DFT results

At the PBEsol ΔSCF on r2SCAN+rVV10 geometries level, a C atom (in C5H5Hf; bonded to H, 2 C and Hf; one of 5 alike) of the adsorbed product of the step O-H* + (O)2Hf(C5H5)(NMe2)* → (O)3Hf(C5H5)* + HNMe2 (earlier: HfCp(NMe2)3 binds at O-H and loses NMe2 as HNMe2, then the grafted group loses NMe2 as HNMe2 to another O-H) on hydroxyl-covered monoclinic HfO2(-111) with OH densities of 2.3 nm⁻² (terminal) and 2.3 nm⁻² (bridging) (at a coverage of 0.76/nm²) (remark: not checked against measurements; the product may have lower forms) shows a C 1s ΔBE relative to C bound to H, 2 C and Hf in gaseous CpHf[N(CH3)2]3 of 0.12 eV.
At the HSE06 on r2SCAN geometries level, a Ga atom (bonded to 4 O; 3.36 Å from the defect) at an O vacancy (charge +2; the missing O was bonded to 3 Ga; nearest metals Ga at 1.7 Å, Ga at 2.3 Å, Ga at 2.3 Å, Ga at 3.4 Å and Ga at 3.6 Å) in amorphous multicomponent oxide with In, Ga and Zn cations in a mole ratio of 1:4:1 (remark: such values missed their lab check; a learned potential made the glass) shows a ⁷¹Ga QCC (C_Q) of -14.5 MHz.
According to r2SCAN+rVV10, polar orthorhombic (Pca21) Hf0.25Zr0.75O2 with Mg on 6.25% of the cation sites and compensating vacancies on 3.12% of the O sites (stress-free, one quasi-random Zr23Hf7Mg2O62 cell) has a mean static k value at fixed strain of 24.4, a static k value along the long a-axis at fixed strain of 20.3, a strain-clamped static dielectric constant εbb of 24.8 and a polar-axis (c) static dielectric constant, strain-clamped of 28.0.
According to DD-PBE0 on HSE06 geometries, a carbon–gallium defect pair (C(O)–Ga(Zr)) in baddeleyite (zirconium dioxide) (charge +2, spin 1/2, on the O site with 3 Zr at a mean 2.09 Å, about C1 symmetry, nucleus: O with 1 Ga at 1.93 Å and 3 Zr at 2.14 to 2.29 Å, 3.07 Å from the atom with the most spin) has a ¹⁷O hyperfine coupling (Axx + Ayy + Azz)/3 of -11.1 MHz, a uniaxial hyperfine constant b of the oxygen-17 nucleus (A∥ = a + 2b) of -2.38 MHz, an oxygen-17 quadrupole coupling constant (QCC) of -2.65 MHz and a Voronoi spin population of the atom of 0.015 electrons.
At the DFT-r2SCAN level, chromium replacing nickel (Cr(Ni)) in dinickel silicide (Ni2Si) (Pnma) (lowest-energy inequivalent site) (remark: not checked against measurements) shows a solution energy of Cr relative to bulk Cr and bulk Ni of 0.89 eV.
At the rev-vdW-DF2 level, the reaction Ir(MeCp)(chd)* + O* → Ir(cyclo[C(CH2)CHCHCHCH])(chd)* + OH* on Ir(100) (chd: 1,3-cyclohexadiene) shows a TS C···H distance (bond cleavage) of 1.37 Å, a H–O distance in the transition state, forming bond of 1.29 Å, a transition-state imaginary-mode wavenumber with immobile slab atoms, sign dropped of 1582 1/cm, a Bader charge on the adsorbate in the transition state (net) of -0.50 e and a ZPE correction to the forward barrier of -0.15 eV.
According to rev-vdW-DF2, SiH2Cl2 adsorbed on the Si-terminated NbSi2(10-12) surface precovered with 13.7 Si atoms/nm² (1.53 nm² surface supercell) (remark: the layer has a lower arrangement that the search missed) has a sum of net atomic Bader charges over the adsorbate of -0.05 e, a work function change upon adsorption, ΔΦ of -0.08 eV and an upper end of the adsorbate's harmonic vibrational spectrum of 2215 1/cm.
At the r2SCAN+rVV10 level, the reaction Ta-N + NH3 → Ta-NH2 + H-N of one molecule with one Ta-N bond in vitreous Ta3N5 (local geometry of one bond selected for a low transition state: length 1.97 Å, Ta–N–Ta angles involving it 100° and 135°, 5 N nearest neighbours at the attacked Ta, 3 Ta at the leaving N) (remark: barely checked against measurements; a learned potential made the glass; other bonds change too; probably about 0.2 eV too low, to judge by coupled cluster on molecules; the search is unsure in glasses with a metal; includes the molecule's move from another atom, where it may react more easily; the attacked bond doesn't fully break) shows an E_act with respect to the molecule's most favorable state next to the bond of 0.53 eV.
According to ωB97M-V/SMD//B3LYP-D4, the second intermediate in the aqueous cleavage of the Ge-Si bond of Ge(OH)2-Si on an edge of a ten-atom cage cut from silicon and capped with H, as on a (100) face, with Si elsewhere (a cluster model of SiGe) by OH⁻ (3 further explicit waters, etchant at 1 mol/L, associative path; at this point: with the bond broken and a new group on the center) has an IAO charge on the central Ge atom of 1.36 e and an intrinsic atomic orbital (IAO) charge of the departing silicon of -0.42 e.
According to r2SCAN+rVV10, a near-interface V_O at Si(001)/SiO2, interface model 3 (0.1 Å into the amorphous SiO2 from interface 1, total charge 0, reaction: Si-Si + NH3 → Si-NH2 + H-Si) (remark: one path at one site in one model; the bonds that change differ from those named; not checked against measurements) has a forward reaction barrier of 1.64 eV, a backward barrier of 1.99 eV and an energy of reaction (final minus initial state) of -0.35 eV.
At the optB86b-vdW on r2SCAN geometries level, Zr on Ir's site in IrO2 (P42/mnm) (remark: not checked against measurements) shows a solution energy of Zr relative to bulk Zr and bulk Ir of -6.83 eV.
According to HISS, a vacancy–hydrogen defect pair (Va(N)–H(i)) in β-silicon nitride (P6_3/m) (nitrogen site having 3 silicon neighbours, mean distance 1.74 Å, excess of spin-up over spin-down worth 0 μB at charge -2 and 1 μB at charge -3) (remark: such values missed their lab check) has a vertical defect-to-conduction-band transition energy, initial charge -3 of 1.51 eV and a vertical emission energy for radiative capture of a hole by the defect in charge state -3 of 5.12 eV.
According to DFT-r2SCAN, a freestanding 1.48 nm (11-20) film of Al3Pd2 (P-3m1) (7-monolayer film, J ∥ [0001], 300 K) (remark: not checked against measurements) has a ballistic conductance per unit width at E − EF = -0.2 eV of 10.1 G₀/nm, a ballistic conductance per unit width at E − EF = -0.1 eV of 10.1 G₀/nm, a ballistic conductance per unit width at E − EF = +0.1 eV of 9.45 G₀/nm and a ballistic conductance per unit width at E − EF = +0.2 eV of 9.17 G₀/nm.
At the LAK with a full core hole on r2SCAN geometries level, an O atom (neighbours In at 2.16 Å (which has 5 O), In at 2.21 Å (6 O), In at 2.27 Å (6 O), In at 2.29 Å (6 O)) in non-crystalline In-Zn oxide of metal composition In:Zn = 5:1 (melt-quench model no. 4, without defects, 1 eV smearing, energy calibration from the experimental ZnO peak position) (remark: such values missed their lab check; a learned potential made the glass) shows an O K-edge absorption threshold (taken at a cross-section of 0.25 Mb) of 531.47 eV, a centroid energy of the O K-edge absorption spectrum between 528 and 548 eV of 537.98 eV, an O K-edge XANES peak energy (peak 1 of 2) of 533.5 eV and an E_peak (O K-edge XAS, 2nd of 2 peaks) of 537.4 eV.
At the LAK on r2SCAN geometries level, an In atom (bonded to 5 O; 3.88 Å from the defect) at an O vacancy with one H 4.3 Å away (charge +1; as H on metal; the missing O was bonded to 3 Ga and 1 Zn; the metals nearest to the vacant site are Ga at 2.1 Å, Zn at 2.2 Å, Ga at 2.4 Å, Ga at 2.5 Å and Ga at 3.1 Å) in a-InGaZnO4 (low density, 5.53 g/cc) (remark: such values missed their lab check, which had only other elements; a learned potential made the glass; the structure isn't a minimum in HSE06) shows an indium-115 quadrupolar coupling C_Q of 67 MHz.
According to ωB97M-V/SMD//B3LYP-D4, the reaction HF + Ti(OH)3(NHTiF3) → TiF4 + Ti(OH)3(NH2) in aqueous solution (1 mol dm⁻³ in pure water, undissociated forms, no explicit solvent) (remark: checked against only a few measurements; the continuum hydrates HF too weakly) has a free energy of reaction ΔGr (T = 25 °C) of -110.4 kJ mol⁻¹ and an electronic energy of reaction of -115.9 kJ mol⁻¹.